## monoclinic As1 O4 Tl1 Zn1 (space group P2$_{1}$, #4)
r²SCAN results
r²SCAN energy gap without spin-orbit interaction: 3.77 eV

## monoclinic Cl1 O4 Pa1 Ti1 (space group C2/m, #12)
r²SCAN results
r²SCAN energy gap without spin-orbit interaction: 2.90 eV

## monoclinic Na1 O3 Ra1 Tl1 (space group C2/c, #15)
r²SCAN results
r²SCAN energy gap without spin-orbit interaction: 1.44 eV

## monoclinic Ba1 O3 Po1 (space group P2$_{1}$/m, #11)
r²SCAN results
r²SCAN energy gap without spin-orbit interaction: 1.82 eV